The (110) surface of CaPd2Ga2 (Fddd) was studied in r2SCAN meta-GGA, where its WF equals 3.59 eV.
The (110) surface of RuGaAl (I4mm) was studied in r2SCAN meta-GGA, where its WF equals 4.38 eV.
Within r2SCAN meta-GGA, the (111) surface plane of cubic Co$_3$CdN (Pm$\bar{3}$m, #221) is found to have a WF of 4.90 eV.
Within r2SCAN meta-GGA, the (111) surface of HfZnAlGe (Pmmm) is found to have a WF of 4.30 eV.